Relaxed structures from a DFT study of an O vacancy near the interface of amorphous ZrO2 on amorphous SiO2

They can include metastable forms and reference structures, such as a clean host or a free molecule. Learned potentials proposed many of the starting structures, and made any amorphous part.

A periodic cell (O149Si35Zr40, charge +2), relaxed in r2SCAN:
224
Lattice="11 0 0 0 11 0 0 0 24.5741" pbc="T T T"
O 5.12 9.982 0.005
Zr 3.377 0.039 0.123
O 6.945 3.654 0.14
Si 7.942 2.369 0.246
Zr 7.98 7.324 0.183
O 1.242 3.293 0.594
O 6.948 1.232 0.935
Zr 4.252 7.743 0.903
O 1.626 0.404 1.03
O 9.257 2.833 1.118
Zr 10.619 4.676 1.224
O 6.195 7.979 1.27
O 9.104 8.778 1.335
Zr 7.254 10.072 1.497
Zr 10.825 10.553 1.51
O 8.75 5.969 1.645
O 8.999 0.234 1.884
O 3.976 0.883 1.857
Zr 2.227 2.151 2.171
O 3.299 9.139 2.206
O 0.673 5.893 2.34
O 3.525 6.636 2.483
O 4.119 3.351 2.571
O 0.351 9.049 2.675
O 0.137 1.26 2.805
Zr 5.663 1.952 2.761
O 5.849 10.745 2.965
O 7.373 3.007 3.051
Zr 9.246 1.938 3.182
O 9.836 4.125 3.281
Zr 7.903 5.003 3.337
Zr 1.877 7.682 3.348
Zr 9.396 8.156 3.334
O 7.601 9.052 3.264
O 1.454 3.424 3.49
Zr 3.777 10.461 3.641
Zr 4.046 5.067 3.78
O 6.002 5.482 3.784
O 2.506 0.994 3.939
O 8.229 0.572 4.362
Zr 0.396 5.061 4.422
O 8.451 6.646 4.422
O 0.024 7.21 4.463
O 2.266 5.975 4.648
O 5.273 1.638 4.659
O 2.71 8.822 4.743
Zr 6.788 9.975 4.908
Zr 1.193 2.007 5.164
O 10.066 2.315 5.213
O 9.285 9.107 5.233
O 4.796 10.118 5.313
O 3.872 3.831 5.408
O 7.713 4.403 5.553
O 6.238 8.082 5.568
O 0.345 0.137 5.679
O 4.498 6.251 5.73
O 1.281 3.923 5.918
Zr 6.567 6.132 5.961
Zr 9.265 0.327 6.121
O 10.214 5.368 6.105
Zr 9.859 7.385 6.29
Zr 4.205 8.349 6.326
Zr 4.499 2.171 6.478
O 2.454 1.595 6.742
Zr 9.18 3.616 6.724
Zr 2.805 5.143 6.742
O 7.36 10.619 6.744
O 8.452 1.811 7.226
O 8.13 6.812 7.211
O 0.529 8.049 7.226
Zr 0.962 10.087 7.242
O 2.885 9.692 7.494
O 3.228 6.995 7.646
O 4.936 0.523 7.662
O 5.987 2.854 7.693
O 9.906 10.283 7.8
O 3.472 3.64 8.047
O 0.063 3.032 8.114
O 5.17 8.715 8.055
O 1.292 5.492 8.156
O 5.912 5.737 8.151
Zr 6.834 0.939 8.345
O 8.848 4.228 8.617
Zr 1.864 2.219 8.719
O 0.996 0.394 8.78
Zr 1.69 7.398 8.959
Zr 7.861 6.048 9.131
Zr 4.072 10.331 9.144
Zr 5.159 3.958 9.403
Zr 10.876 4.617 9.405
O 9.861 6.488 9.426
Zr 4.924 7.33 9.509
O 8.482 1.091 9.749
O 3.413 1.283 9.675
O 3.22 8.476 9.825
O 0.453 8.907 9.778
O 6.133 10.434 9.756
Zr 10.171 10.74 9.826
O 6.963 7.59 9.97
O 3.837 5.729 10.074
O 6.024 2.184 10.183
O 6.906 4.621 10.335
O 1.416 3.5 10.449
Zr 8.011 2.877 10.729
O 1.12 6.226 10.66
O 9.101 9.262 10.83
O 9.86 3.728 11.056
Zr 10.443 7.64 11.12
O 10.913 0.927 11.18
O 4.037 3.616 11.197
Zr 7.091 9.348 11.197
O 3.904 10.551 11.449
O 5.138 8.293 11.476
Zr 4.2 1.644 11.626
Zr 2.626 5.038 11.663
Zr 0.234 2.598 12.117
O 8.944 6.628 12.081
Si 4.196 9.266 12.389
O 7.383 10.89 12.359
O 2.368 1.888 12.553
O 7.954 2.404 12.615
O 0.418 7.747 12.798
O 5.498 1.596 13.083
Si 7.057 1.194 13.245
O 1.028 4.316 13.225
O 3.51 5.897 13.208
O 7.278 8.203 13.212
O 2.937 8.657 13.194
Si 8.394 7.027 13.53
O 5.228 9.729 13.586
Si 1.847 1.406 14.048
O 0.295 1.819 13.966
O 2.039 10.841 14.182
O 7.706 5.837 14.373
Si 0.086 7.553 14.36
Si 6.165 8.666 14.361
O 9.647 4.151 14.491
O 9.481 7.753 14.497
Si 4.335 6.035 14.59
O 5.364 7.305 14.63
Si 2.324 9.322 14.556
Si 0.246 4.542 14.68
O 7.429 0.93 14.787
O 5.073 4.603 14.817
O 0.461 6.114 14.954
O 2.753 2.189 15.109
O 0.973 8.655 15.122
Si 8.399 4.749 15.367
O 7.016 9.396 15.526
O 3.408 9.264 15.749
O 7.218 3.796 15.976
O 3.47 6.284 15.956
Si 7.62 10.867 15.966
O 0.659 3.821 16.067
Si 5.597 3.898 16.186
O 4.921 2.448 16.48
O 9.166 10.922 16.46
Si 3.37 2.003 16.592
O 9.122 5.456 16.63
O 3.077 0.499 17.072
O 0.274 1.394 17.14
Si 3.339 9.931 17.217
O 6.784 0.313 17.273
Si 0.866 2.912 17.381
O 5.057 4.812 17.436
Si 4.195 6.198 17.412
O 2.473 2.893 17.614
Si 9.935 0.652 17.685
O 5.318 7.336 17.673
O 4.738 9.811 17.933
Si 8.943 5.732 18.2
O 2.316 9.094 18.151
Si 6.122 10.394 18.401
O 9.089 1.806 18.489
O 3.07 6.501 18.546
O 7.656 6.607 18.455
O 0.131 3.436 18.741
O 10.223 6.545 18.754
Si 6.452 7.557 18.8
O 7.007 9.079 18.75
O 10.2 10.521 18.824
O 8.698 4.361 19.011
Si 2.576 7.905 19.224
Si 9.639 3.1 19.309
O 5.878 0.265 19.725
O 1.218 7.659 20.016
Si 10.686 7.235 20.124
O 5.931 7.179 20.3
Si 9.722 10.171 20.32
O 3.642 8.408 20.362
O 9.855 8.58 20.527
O 8.244 10.645 20.752
O 9.569 2.852 20.931
Si 6.859 0.446 20.967
O 7.096 2.015 21.15
Si 4.672 7.526 21.241
O 10.691 0.037 21.331
O 10.543 6.173 21.354
O 3.864 6.221 21.751
Si 8.275 2.805 21.906
O 7.679 4.261 22.283
O 6.093 10.879 22.285
O 5.223 8.371 22.55
O 2.004 10.422 22.488
Si 0.599 0.323 22.584
O 0.859 1.872 22.931
Si 10.581 6.641 22.896
O 2.434 4.224 22.952
O 5.046 4.259 23.011
Si 3.743 5.233 23.034
O 0.843 7.722 22.977
Si 6.019 9.605 23.243
O 8.534 2.008 23.33
O 9.257 7.428 23.288
Si 6.569 4.591 23.426
Si 1.409 9.129 23.398
Si 1.929 2.888 23.709
O 0.112 10.21 23.849
O 6.698 6.116 23.86
O 10.758 5.449 23.986
O 7.427 9.323 23.986
O 3.192 1.93 24.066
O 3.725 6.189 24.34
O 2.628 8.975 24.413

A periodic cell (O149Si35Zr40, charge +1, net moment 1 μB), relaxed in r2SCAN:
224
Lattice="11 0 0 0 11 0 0 0 24.5741" pbc="T T T"
O 6.983 3.67 0.106
Si 7.963 2.377 0.227
Zr 8.028 7.323 0.196
Zr 3.417 10.944 0.212
O 1.218 3.284 0.584
Zr 4.299 7.748 0.801
O 6.99 1.268 0.964
O 1.638 0.341 1.149
O 9.277 2.82 1.109
O 0.955 8.442 1.064
Zr 10.579 4.61 1.215
O 6.223 8.01 1.208
O 9.115 8.746 1.424
Zr 7.265 10.115 1.49
O 8.716 5.907 1.623
Zr 10.895 10.393 1.602
O 9.063 0.205 1.845
O 3.99 0.967 1.895
O 3.477 9.364 1.866
Zr 2.223 2.158 2.143
O 0.664 5.844 2.319
O 3.478 6.774 2.416
O 4.122 3.427 2.568
Zr 5.654 2.011 2.777
O 0.162 1.326 2.895
O 7.385 3.038 3.039
O 5.845 10.825 2.968
Zr 1.639 7.687 3.137
Zr 9.258 1.911 3.151
O 0.141 9.338 3.224
O 9.816 4.12 3.281
Zr 7.884 5.008 3.326
O 7.5 9.098 3.285
O 1.469 3.447 3.478
Zr 9.3 8.259 3.451
Zr 3.745 10.466 3.551
Zr 3.994 5.162 3.712
O 5.974 5.535 3.735
O 2.538 1.023 3.96
O 8.23 0.563 4.347
Zr 0.383 5.037 4.401
O 10.929 7.154 4.412
O 8.358 6.672 4.468
O 2.76 8.777 4.452
O 2.211 6.01 4.588
O 5.364 1.72 4.699
Zr 6.705 10.068 4.908
Zr 1.152 1.998 5.116
O 10.017 2.333 5.232
O 4.709 10.189 5.282
O 3.873 3.898 5.369
O 9.182 9.109 5.361
O 6.166 8.155 5.544
O 7.643 4.421 5.553
O 0.303 0.157 5.73
O 4.458 6.306 5.672
O 1.27 3.918 5.903
Zr 6.529 6.199 5.883
Zr 9.221 0.352 6.131
O 10.184 5.346 6.108
Zr 4.125 8.393 6.227
Zr 9.818 7.346 6.308
Zr 4.473 2.234 6.442
O 2.431 1.644 6.726
Zr 9.104 3.637 6.701
Zr 2.778 5.175 6.678
O 7.297 10.68 6.748
O 8.409 1.836 7.241
O 8.072 6.815 7.2
O 0.488 8.06 7.207
Zr 0.88 10.105 7.297
O 2.824 9.727 7.404
O 4.892 0.574 7.635
O 3.187 7.03 7.592
O 5.953 2.898 7.701
O 9.843 10.351 7.847
O 3.45 3.699 8.023
O 5.105 8.762 7.987
O 0.031 3.043 8.133
O 1.269 5.504 8.129
O 5.857 5.775 8.161
Zr 6.784 0.985 8.336
O 8.81 4.243 8.625
Zr 1.851 2.263 8.671
O 0.987 0.426 8.824
Zr 1.666 7.402 8.922
Zr 7.824 6.071 9.12
Zr 4.013 10.374 9.077
Zr 5.12 4.008 9.383
Zr 10.853 4.64 9.385
O 9.838 6.526 9.367
Zr 4.893 7.383 9.436
O 3.399 1.337 9.657
O 0.425 8.934 9.735
O 6.072 10.468 9.726
O 8.445 1.128 9.758
O 3.179 8.526 9.767
O 6.93 7.643 9.917
Zr 10.129 10.796 9.853
O 3.788 5.797 10.067
O 5.995 2.229 10.187
O 6.87 4.665 10.335
O 1.406 3.542 10.447
O 1.087 6.252 10.631
Zr 7.997 2.931 10.703
O 9.074 9.286 10.819
O 9.852 3.767 11.057
Zr 10.425 7.666 11.07
Zr 7.048 9.382 11.148
O 10.865 0.953 11.237
O 4.019 3.668 11.196
O 5.098 8.329 11.436
O 3.871 10.592 11.438
Zr 4.206 1.681 11.594
Zr 2.617 5.089 11.653
O 8.92 6.624 12
Zr 0.242 2.645 12.107
O 7.361 10.915 12.32
Si 4.171 9.302 12.364
O 2.374 1.925 12.547
O 7.938 2.443 12.588
O 0.407 7.729 12.758
O 5.492 1.614 13.075
O 7.257 8.198 13.134
Si 7.056 1.222 13.21
O 1.014 4.362 13.236
O 3.487 5.916 13.245
O 2.92 8.69 13.185
Si 8.372 7.02 13.448
O 5.218 9.742 13.562
Si 1.854 1.438 14.038
O 0.311 1.879 13.972
O 2.028 10.87 14.177
O 7.688 5.826 14.288
Si 0.066 7.566 14.32
Si 6.176 8.677 14.305
O 9.455 7.743 14.422
Si 2.298 9.348 14.546
O 9.658 4.197 14.566
Si 4.343 6.056 14.608
O 5.377 7.324 14.609
O 7.488 0.942 14.738
Si 0.26 4.579 14.702
O 5.078 4.621 14.829
O 0.459 6.156 14.975
O 2.781 2.174 15.116
O 0.926 8.696 15.075
Si 8.377 4.817 15.365
O 7.071 9.396 15.442
O 3.362 9.261 15.758
Si 7.675 10.862 15.9
O 7.237 3.816 15.962
O 3.551 6.324 16.018
O 0.703 3.867 16.088
Si 5.619 3.895 16.181
O 4.973 2.43 16.446
O 9.214 10.897 16.423
Si 3.426 1.985 16.584
O 8.973 5.647 16.623
O 3.186 0.488 17.107
O 0.333 1.391 17.061
O 6.805 0.285 17.187
Si 3.388 9.909 17.234
Si 0.926 2.899 17.36
Si 4.323 6.207 17.45
O 5.079 4.762 17.46
Si 10.025 0.608 17.636
O 2.53 2.879 17.601
O 5.561 7.232 17.663
O 4.818 9.708 17.893
Si 8.995 5.723 18.228
O 2.376 9.12 18.221
Si 6.202 10.345 18.33
O 9.175 1.722 18.483
O 3.259 6.582 18.614
O 0.209 3.366 18.747
O 10.357 6.434 18.73
O 7.132 9.066 18.687
O 10.374 10.473 18.745
O 7.812 6.587 18.826
O 8.767 4.264 18.868
Si 6.572 7.555 18.881
Si 9.705 3.038 19.283
Si 2.656 7.937 19.301
O 6.016 0.232 19.647
O 1.296 7.572 20.034
Si 10.757 7.165 20.109
Si 9.918 10.129 20.258
O 5.933 7.317 20.354
O 9.928 8.528 20.432
O 3.646 8.49 20.481
O 8.464 10.701 20.667
Si 7.028 0.412 20.87
O 9.619 2.856 20.908
O 7.178 1.99 21.084
O 10.544 6.128 21.345
Si 4.688 7.589 21.337
O 10.978 10.887 21.261
O 3.906 6.24 21.776
Si 8.318 2.8 21.88
O 7.702 4.253 22.231
O 6.279 10.785 22.155
Si 0.878 0.223 22.537
O 5.29 8.37 22.667
O 0.873 1.819 22.933
O 2.474 4.163 22.941
Si 10.589 6.513 22.914
O 5.089 4.255 22.972
Si 3.764 5.2 23.025
O 0.945 7.423 23.128
Si 6.144 9.64 23.243
O 8.544 2.011 23.31
O 9.343 7.422 23.326
Si 6.61 4.601 23.39
Si 1.931 2.84 23.718
O 0.443 10.081 23.726
O 6.754 6.126 23.821
O 10.599 5.243 23.926
O 2.891 9.019 23.975
O 7.543 9.336 23.997
Si 1.311 8.649 24.079
O 3.161 1.891 24.185
O 3.736 6.119 24.35
O 5.306 10.199 24.539

A periodic cell (O149Si35Zr40, charge +1, net moment 1 μB), relaxed in r2SCAN:
224
Lattice="11 0 0 0 11 0 0 0 24.5741" pbc="T T T"
Zr 3.311 10.806 0.083
Zr 8.093 7.364 0.245
Si 7.911 2.441 0.294
O 6.949 3.773 0.318
O 1.248 3.234 0.584
O 6.927 1.281 0.914
Zr 4.539 7.756 0.884
O 1.359 7.757 0.967
O 9.259 2.807 1.147
O 1.7 0.127 1.21
Zr 10.583 4.534 1.188
O 6.373 8.1 1.435
O 9.101 8.777 1.39
Zr 7.249 10.119 1.508
Zr 10.764 10.508 1.48
O 8.799 5.898 1.606
O 3.977 0.906 1.81
O 3.59 9.252 1.791
O 8.942 0.233 1.975
Zr 2.204 2.029 2.118
O 0.752 5.622 2.337
O 3.703 6.636 2.328
O 4.137 3.365 2.572
O 0.127 1.278 2.717
Zr 5.636 1.956 2.736
O 0.245 9.122 2.906
O 5.829 10.784 2.936
O 7.385 2.997 3.043
Zr 1.688 7.526 3.019
Zr 9.254 1.914 3.215
O 9.835 4.074 3.296
Zr 7.936 4.976 3.319
Zr 9.389 8.261 3.446
O 7.634 9.211 3.372
O 1.49 3.287 3.527
Zr 3.72 10.375 3.493
Zr 4.084 5.091 3.716
O 6.049 5.526 3.729
O 2.521 0.918 3.937
O 2.831 8.661 4.343
O 8.229 0.604 4.441
Zr 0.461 4.929 4.396
O 8.401 6.669 4.444
O 10.988 7.052 4.354
O 2.3 5.905 4.53
O 5.435 1.638 4.692
Zr 6.676 10.142 4.915
Zr 1.251 1.939 5.182
O 10.114 2.289 5.236
O 4.663 10.173 5.248
O 9.42 9.079 5.346
O 3.98 3.847 5.385
O 7.7 4.404 5.531
O 6.196 8.18 5.511
O 4.531 6.274 5.667
O 0.38 0.103 5.771
Zr 6.6 6.227 5.841
O 1.374 3.874 5.934
Zr 9.293 0.287 6.148
O 10.253 5.265 6.097
Zr 4.153 8.359 6.195
Zr 9.911 7.27 6.267
Zr 4.572 2.185 6.441
O 2.539 1.604 6.742
Zr 9.134 3.587 6.691
Zr 2.862 5.123 6.684
O 7.361 10.608 6.763
O 8.144 6.801 7.173
O 0.551 7.968 7.211
O 8.481 1.777 7.25
Zr 0.907 10.013 7.341
O 2.865 9.695 7.392
O 3.206 7.002 7.548
O 4.974 0.521 7.633
O 6.045 2.849 7.704
O 9.876 10.301 7.876
O 3.53 3.654 8.027
O 5.147 8.705 7.969
O 0.08 2.986 8.123
O 1.346 5.431 8.159
O 5.911 5.75 8.158
Zr 6.859 0.929 8.351
O 8.856 4.209 8.602
Zr 1.907 2.221 8.674
O 1.036 0.388 8.825
Zr 1.736 7.334 8.935
Zr 7.874 6.04 9.087
Zr 4.065 10.329 9.063
Zr 5.186 3.97 9.371
Zr 10.892 4.586 9.373
O 9.88 6.469 9.386
Zr 4.957 7.351 9.441
O 3.453 1.284 9.649
O 0.483 8.886 9.7
O 6.122 10.411 9.73
O 8.506 1.096 9.776
O 3.239 8.487 9.758
O 6.99 7.595 9.938
Zr 10.177 10.769 9.869
O 3.815 5.772 10.027
O 6.051 2.186 10.185
O 6.932 4.636 10.328
O 1.447 3.486 10.438
Zr 8.032 2.899 10.719
O 1.126 6.214 10.656
O 9.124 9.253 10.819
O 9.894 3.715 11.046
Zr 10.479 7.642 11.071
O 4.072 3.628 11.159
Zr 7.099 9.342 11.166
O 10.942 0.898 11.254
O 3.906 10.555 11.447
O 5.146 8.3 11.459
Zr 4.24 1.643 11.59
Zr 2.651 5.036 11.612
Zr 0.278 2.604 12.113
O 9.011 6.622 12.07
O 7.41 10.901 12.304
Si 4.227 9.282 12.388
O 2.427 1.914 12.568
O 7.963 2.426 12.605
O 0.445 7.858 12.753
O 5.522 1.583 13.072
O 3.534 5.926 13.144
Si 7.086 1.192 13.21
O 1.055 4.327 13.21
O 7.311 8.201 13.168
O 3.007 8.683 13.267
Si 8.447 7.048 13.502
O 5.286 9.744 13.57
O 0.343 1.833 13.97
Si 1.899 1.445 14.063
O 2.132 10.886 14.237
O 7.737 5.868 14.342
Si 0.128 7.62 14.312
Si 6.213 8.663 14.329
O 9.661 4.159 14.44
Si 4.335 6.065 14.533
O 9.518 7.805 14.463
Si 0.254 4.582 14.644
O 5.391 7.314 14.6
Si 2.398 9.365 14.622
O 7.514 0.905 14.736
O 5.054 4.628 14.788
O 0.471 6.16 14.873
O 2.756 2.261 15.143
O 1.025 8.685 15.122
Si 8.41 4.756 15.318
O 7.083 9.37 15.493
O 7.205 3.836 15.943
O 3.436 6.336 15.876
O 3.445 9.326 15.862
Si 7.601 10.87 15.95
O 0.649 3.905 16.06
Si 5.584 3.97 16.178
Si 3.325 2.082 16.644
O 4.874 2.556 16.559
O 9.166 5.442 16.571
O 9.078 10.966 16.615
O 6.584 0.319 17.114
O 3.033 0.57 17.113
O 0.177 1.514 17.159
Si 4.154 6.304 17.336
Si 3.307 10.005 17.329
Si 0.794 3.017 17.398
O 5.081 4.96 17.387
O 5.207 7.518 17.573
O 2.4 2.963 17.654
Si 9.896 0.736 17.786
Si 8.868 5.808 18.103
O 7.553 6.686 18.158
O 2.261 9.132 18.21
O 4.62 9.967 18.22
Si 6.103 10.489 18.394
O 3.034 6.539 18.486
O 9.04 1.874 18.611
O 0.028 3.573 18.737
O 10.101 6.648 18.701
Si 6.404 7.645 18.654
O 6.99 9.158 18.674
O 8.57 4.465 18.949
O 10.302 10.63 18.898
Si 2.521 7.9 19.241
Si 9.541 3.246 19.343
O 6.132 0.438 19.667
O 1.16 7.575 19.996
O 5.921 7.192 20.144
Si 10.603 7.247 20.103
O 3.588 8.34 20.403
Si 9.893 10.224 20.409
O 9.822 8.613 20.515
O 8.475 10.872 20.85
Si 7.026 0.569 20.975
O 9.436 3.145 20.979
O 7.051 2.157 21.216
Si 4.732 7.514 21.186
O 10.383 6.109 21.252
O 0.029 10.844 21.398
O 4.031 6.134 21.716
Si 8.154 3.045 21.973
O 6.228 10.866 22.195
O 7.441 4.452 22.422
O 5.392 8.348 22.441
Si 0.523 0.342 22.845
O 0.771 1.97 22.83
Si 10.552 6.374 22.838
O 2.385 4.159 22.878
O 0.955 7.219 22.946
Si 3.602 5.231 22.986
Si 6.138 9.609 23.171
O 9.312 7.26 23.326
O 8.466 2.226 23.353
O 4.884 4.357 23.418
Si 1.884 2.814 23.671
Si 6.436 4.732 23.682
O 10.604 5.11 23.857
O 2.966 8.867 23.851
O 7.516 9.277 23.951
O 10.629 10.762 24.043
O 3.075 1.787 24.072
O 3.196 6.371 24.142
Si 1.989 7.597 24.094
O 6.434 6.263 24.186
O 5.255 10.027 24.492

A periodic cell (O149Si35Zr40, charge -1, net moment 1 μB), relaxed in r2SCAN:
224
Lattice="11 0 0 0 11 0 0 0 24.5741" pbc="T T T"
O 6.934 3.633 0.111
Si 7.954 2.368 0.237
Zr 7.975 7.305 0.21
O 1.135 3.41 0.634
Zr 4.26 7.811 0.822
O 6.997 1.225 0.948
O 0.903 8.308 1.043
O 1.574 0.372 1.109
O 9.254 2.826 1.119
Zr 10.543 4.653 1.228
O 6.211 8.002 1.269
O 9.072 8.693 1.419
Zr 10.911 10.29 1.417
Zr 7.273 10.074 1.496
O 8.66 5.853 1.594
O 9.118 0.172 1.819
O 3.973 0.898 1.853
Zr 2.254 2.154 2.061
O 3.246 9.141 2.072
O 0.613 5.899 2.35
O 3.47 6.659 2.405
O 4.189 3.394 2.548
Zr 5.642 1.951 2.723
O 5.817 10.762 2.942
O 0.216 1.496 2.968
O 7.376 3.009 3.021
Zr 9.287 1.892 3.114
Zr 1.717 7.727 3.102
O 0.163 9.326 3.151
O 9.823 4.125 3.291
Zr 7.871 4.972 3.311
O 7.546 9.121 3.314
O 1.608 3.546 3.466
Zr 9.357 8.277 3.451
Zr 3.705 10.457 3.507
Zr 3.969 5.104 3.689
O 5.965 5.51 3.738
O 2.579 1.05 3.951
O 8.229 0.556 4.331
Zr 0.407 5.07 4.381
O 8.357 6.664 4.44
O 10.94 7.176 4.461
O 2.234 6.01 4.628
O 2.691 8.779 4.59
O 5.412 1.669 4.684
Zr 6.677 10.094 4.885
Zr 1.151 2.037 5.016
O 9.995 2.329 5.238
O 4.679 10.185 5.26
O 3.895 3.869 5.392
O 9.227 9.112 5.372
O 7.637 4.407 5.546
O 6.159 8.171 5.521
O 0.3 0.175 5.653
O 4.475 6.294 5.678
Zr 6.535 6.215 5.815
O 1.269 3.908 5.906
Zr 9.226 0.354 6.098
O 10.189 5.333 6.112
Zr 4.113 8.38 6.199
Zr 9.837 7.342 6.295
Zr 4.477 2.176 6.39
O 2.435 1.605 6.687
Zr 9.104 3.627 6.659
Zr 2.784 5.16 6.661
O 7.303 10.667 6.737
O 8.414 1.823 7.243
O 8.069 6.798 7.179
O 0.493 8.068 7.226
Zr 0.916 10.113 7.183
O 2.836 9.69 7.438
O 4.897 0.539 7.642
O 3.194 7.013 7.592
O 5.947 2.858 7.684
O 9.89 10.336 7.806
O 3.442 3.668 8.027
O 5.115 8.734 7.995
O 0.051 3.013 8.148
O 1.267 5.506 8.138
O 5.849 5.743 8.171
Zr 6.799 0.956 8.317
Zr 1.87 2.226 8.61
O 8.829 4.215 8.613
O 1.018 0.377 8.762
Zr 1.678 7.41 8.909
Zr 7.82 6.025 9.073
Zr 4.018 10.342 9.076
Zr 5.131 3.973 9.346
Zr 10.863 4.618 9.372
O 9.815 6.489 9.416
Zr 4.912 7.357 9.428
O 8.462 1.082 9.749
O 3.395 1.299 9.662
O 6.092 10.431 9.732
O 3.2 8.492 9.795
O 0.436 8.911 9.777
Zr 10.176 10.738 9.802
O 6.95 7.583 9.946
O 3.796 5.764 10.039
O 6.009 2.186 10.175
O 6.891 4.614 10.317
O 1.426 3.526 10.436
O 1.095 6.251 10.645
Zr 8.018 2.886 10.681
O 9.082 9.248 10.792
O 9.87 3.721 11.048
Zr 10.443 7.642 11.092
Zr 7.072 9.354 11.136
O 10.914 0.916 11.178
O 4.044 3.633 11.172
O 5.133 8.304 11.464
O 3.893 10.565 11.453
Zr 4.246 1.655 11.568
Zr 2.627 5.053 11.59
Zr 0.273 2.599 12.062
O 9.011 6.614 12.15
O 7.392 10.874 12.335
Si 4.212 9.286 12.381
O 2.412 1.889 12.536
O 7.958 2.402 12.576
O 0.424 7.882 12.776
O 5.519 1.582 13.076
Si 7.082 1.185 13.212
O 1.031 4.33 13.188
O 3.521 5.91 13.158
O 7.303 8.208 13.192
O 2.987 8.674 13.244
Si 8.443 7.077 13.563
O 5.254 9.749 13.579
O 0.333 1.833 13.936
Si 1.882 1.425 14.024
O 2.08 10.862 14.225
Si 0.118 7.627 14.329
Si 6.194 8.678 14.333
O 9.652 4.162 14.475
O 7.759 5.917 14.456
Si 4.341 6.056 14.53
O 9.517 7.853 14.513
Si 0.252 4.574 14.624
O 5.377 7.322 14.599
Si 2.391 9.349 14.604
O 7.517 0.916 14.751
O 5.095 4.633 14.78
O 0.443 6.154 14.87
O 2.778 2.211 15.099
O 1.045 8.656 15.153
Si 8.439 4.771 15.385
O 7.06 9.394 15.501
O 3.473 9.314 15.813
O 3.455 6.303 15.886
O 7.232 3.834 15.973
O 0.699 3.884 16.019
Si 7.654 10.87 15.955
Si 5.609 3.947 16.161
O 4.928 2.505 16.482
Si 3.378 2.04 16.586
O 9.166 10.921 16.561
O 9.216 5.398 16.659
O 3.096 0.541 17.092
O 0.263 1.471 17.097
O 6.732 0.317 17.199
Si 0.868 2.98 17.34
Si 4.177 6.254 17.344
Si 3.372 9.975 17.289
O 5.067 4.886 17.39
O 2.474 2.943 17.591
O 5.26 7.437 17.582
Si 9.982 0.695 17.741
O 4.723 9.918 18.111
Si 8.921 5.757 18.199
O 2.326 9.11 18.172
O 7.544 6.534 18.255
Si 6.198 10.405 18.404
O 9.121 1.856 18.518
O 3.068 6.514 18.491
O 7.067 9.054 18.631
O 0.133 3.523 18.692
Si 6.43 7.563 18.696
O 10.106 6.676 18.774
O 10.395 10.641 18.897
O 8.703 4.41 19.055
Si 2.582 7.896 19.23
Si 9.671 3.16 19.332
O 6.177 0.245 19.748
O 1.234 7.553 19.988
O 5.926 7.187 20.192
Si 10.675 7.271 20.159
O 3.651 8.399 20.348
Si 10.066 10.284 20.456
O 9.983 8.673 20.569
O 9.661 2.933 20.948
O 8.595 10.834 20.874
Si 7.125 0.483 21.008
O 7.215 2.079 21.118
Si 4.722 7.553 21.221
O 10.45 6.166 21.325
O 0.208 10.952 21.387
O 3.942 6.239 21.744
Si 8.361 2.869 21.926
O 7.722 4.308 22.287
O 6.334 10.906 22.29
O 5.38 8.417 22.444
Si 1.204 0.299 22.669
Si 10.535 6.507 22.912
O 0.876 1.951 22.97
O 2.435 4.281 22.961
O 5.065 4.25 22.961
Si 3.769 5.244 23.028
O 0.915 7.375 23.089
Si 6.098 9.643 23.241
O 8.565 2.041 23.327
O 9.287 7.408 23.333
Si 6.575 4.597 23.415
Si 1.863 2.982 23.77
O 6.68 6.121 23.849
O 0.357 9.976 23.806
O 10.536 5.228 23.904
O 2.874 8.92 24.022
O 7.491 9.316 24.012
Si 1.282 8.594 24.067
O 3.787 6.177 24.337
O 3.103 2.161 24.433
Zr 3.325 0.063 24.49
O 5.181 10.012 24.54
